{"compound": "MgAl2O4 with an amorphous structure", "system": "one Kr atom, at one cell's lowest site, centred 2.56 Å from the nearest atom of the undisturbed glass, closest contact Kr to O 2.85 Å, at rest", "method": "r²SCAN+rVV10", "remark": "a learned potential made the glass", "Bader charge of Kr [e]": -0.03, "largest displacement of an atom of the glass [Å]": 0.33, "strain energy of the glass [eV]": 0.30}
{"compound": "InP (indium phosphide)", "system": "point defect Se_P, charge +1", "method": "r²SCAN", "Bader charge of In (mean over 4 atoms 2.7 Å from the defect's centre) [e]": 0.85, "Bader charge of P (mean over 11 atoms 4.2 Å from the defect's centre) [e]": -0.82}
{"compound": "the aqueous cleavage of the Si-O bond of Si(CH3)F2-OSiH3 (a cluster model of a low-k organosilicate) by HF with H3O⁺", "system": "3 further explicit waters, etchant at 1 mol/L, its parts already together, associative path", "method": "LC-ωPBE-D3(BJ)/SMD//B3LYP-D4", "remark": "this method missed its lab check", "Gibbs energy of the product complex relative to the separated reactants (25 °C) [kJ/mol]": 31.2}
{"compound": "Ga2O3 with an amorphous structure", "system": "reaction Ga-O + H2S → Ga-SH + H-O of one molecule with one Ga-O bond, at one 2.01 Å bond picked as typical, with the attacked Ga bonded to 6 O, and the leaving O to 3 Ga at angles of 107° and 131° to the bond", "method": "PBE0-D3(BJ) on r²SCAN+rVV10 geometries", "remark": "the same calculation in r2SCAN+rVV10 missed its lab check on reaction energies; a learned potential made the glass; other bonds change too; the search is unsure in glasses with a metal", "reaction energy (from the free gas and the empty glass, negative if favourable) [eV]": 1.15}
{"compound": "tetragonal OSn", "system": "point defect Sc_Sn", "method": "DD-RSH-CAM + a hydrogenic model with r²SCAN's band mass", "remark": "an unsure finite-size correction; less sure for a partly filled d or f shell; the host's gap may be too wide; this method missed its lab check", "transition level above valence band (+1/0) [eV]": 0.55}
{"compound": "SiH4 adsorbed on a silicon-terminated Mo3Si(110) slab precovered with 5.9 iodine atoms per nm²", "system": "1.35 nm² cell", "method": "rev-vdW-DF2", "remark": "a rough estimate, and no saddle", "energy to press the molecule through the layer, relative to the gas [eV]": 1.03}
{"compound": "gas-phase oxidative addition Rh(EtCp)(CO) + H2O → RhH(EtCp)(OH)(CO)", "method": "PW6B95-D3(BJ)//ωB97X-D3(BJ)", "remark": "the same calculation in ωB97M-V missed its lab check on transition metals' reaction enthalpies", "reaction enthalpy at 298 K [kJ/mol]": -41.9}
{"compound": "F adatom on Rh(100)", "system": "the most weakly bound atom of an adsorbed layer of 10.4 F atoms/nm² (6 per cell), with the others left on the surface, most stable site", "method": "rev-vdW-DF2", "vibrational frequency of F in the fixed host (lowest of three modes) [cm⁻¹]": 100, "vibrational frequency of F in the fixed host (middle of three modes) [cm⁻¹]": 277, "vibrational frequency of F in the fixed host (highest of three modes) [cm⁻¹]": 383}
{"compound": "AlN(0001), with three F for every four top Al atoms", "system": "O atom (bonded to H and C, and to Al of the surface; donating an H bond to F) of intact adsorbed EtOH, coverage 1.00 per nm²", "method": "r²SCAN ΔSCF on r²SCAN+rVV10 geometries", "remark": "not checked against measurements; the slab has an unscreened polarization field; a bond of the surface opens", "core-level O 1s binding-energy shift (relative to O bonded to H and C in gaseous EtOH) [eV]": 1.07, "initial-state part of the O 1s shift (relative to O bonded to H and C in gaseous EtOH) [eV]": 2.87, "final-state (screening) part of the O 1s shift (relative to O bonded to H and C in gaseous EtOH) [eV]": -1.80}
{"compound": "gaseous InF", "system": "name: indium monofluoride", "method": "binary-encounter-Bethe (BEB) theory on G0W0 levels//ωB97X-D3(BJ)", "remark": "this method missed its lab check", "peak total electron-impact ionization cross section [Å²]": 5.59}
{"compound": "Si", "system": "S_Si-Sb_Si, net spin 0 μB at charge +1 and 1 μB at charge 0", "method": "DD-r²SCAN", "remark": "it has rearranged away from the named sites; from an extrapolated curve; such barriers missed their lab check, and real ones can be far lower", "classical capture barrier from the configuration-coordinate curves (electron capture at charge +1) [eV]": 0.11}
{"compound": "low-density amorphous InGaZnO4 (5.24 g/cm³)", "system": "O atom (neighbours Zn at 2.02 Å (which has 4 O), In at 2.07 Å (6 O), Zn at 2.14 Å (5 O), In at 2.18 Å (4 O); 5.28 Å from the defect) at an O vacancy holding one H (charge 0; as H on metal; the missing O was bonded to 2 Ga and 1 Zn; nearest metals Ga at 1.7 Å, Zn at 2.0 Å, Ga at 2.3 Å, Zn at 3.0 Å and Zn at 3.4 Å)", "method": "LAK on r²SCAN geometries", "remark": "a learned potential made the glass; it may ionize in a larger cell; this form is never the stable one in HSE06", "net s spin on the atom (in its PAW sphere) [electrons]": 0.007, "net p spin on the atom (in its PAW sphere) [electrons]": 0.075}